According to DFT-HSE06, AsBIn₂P₂ (Cm) has a lattice parameter along the a axis of 12.91 Å, a lattice parameter b of 3.796 Å, a c-axis length of 5.650 Å, a crystal density of 5.015 g/cm³, a mean NN distance of 2.205 Å and a mean bond length at the B site for 4-fold coordination of 2.097 Å.